First-principles data

BaYNi2Si2 in P4mm; HSE06 (remark: doubtful: it relaxed to a cell whose proportions differ from the given one's by over 8%); minimum optical phonon frequency ω_min at the Γ point (imaginary modes negative): 82.40 cm⁻¹
Ta5Ge in P2/m; HSE12s; calculated Eg: 0.00 eV
Cd2PbS2Te in I-4m2; LDA (remark: without LO-TO splitting); highest Γ-point phonon frequency: 253 cm⁻¹
Ge2TeSe6 in C2/m, on the lattice of Sn2TeSe6; rVV10; density of states within about 0.2 eV of the Fermi energy: 0.337 states/eV per atom
Ba3SrTa2O9 in P-3m1, biaxially strained by -2% in the (0001) plane; r2SCAN (remark: without LO-TO splitting); highest Γ-point phonon frequency: 849 cm⁻¹
K2NiF2Br2 in C2/m; HSE06; maximum spin magnetic moment on a single atom: 1.707 Bohr magnetons
Ti7MnGe4 in C2/m, +0.8% biaxial strain in the (001) plane; PBEsol (remark: without LO-TO splitting); highest Γ-point phonon frequency: 361 cm⁻¹
HfW in Fd-3m; r2SCAN+SOC; ΔHf: 0.17 eV/atom
PdCd in Pnma; r2SCAN (remark: without LO-TO splitting); highest Γ-point phonon frequency: 181 cm⁻¹
SnGeO4 in I-4m2, biaxially strained by -1% in the (001) plane; rigid-ion Morse (force field); cell volume per atom: 11.6 Å³/atom
MgCdGe2As4 in I-4, -1% uniaxial strain along [100]; r2SCAN; cell volume per atom: 24.9 Å³/atom
Ac2NOCl in P3m1; r2SCAN; mean electronic dielectric constant ε∞: 4.505; long-wavelength refractive index n∞ averaged over polarisation directions: 2.123; signed birefringence (nε − nω): -0.063
Cs2Ag2TiS4 in C222; PET-MAD-S 1.6 (machine-learned potential); bulk elastic modulus: 25 GPa
Pt2CoAl3 in P4/mmm, +0.75% axial strain in the [110] direction; HISS; cell volume per atom: 13.1 Å³/atom
W2MoSnC4 in P3m1; r2SCAN; density of states within about 0.2 eV of the Fermi energy: 0.348 states/eV per atom
Ni2Cu2Al in I4/mmm, +1% biaxial strain in the (001) plane; PBEsol; cell volume per atom: 11.3 Å³/atom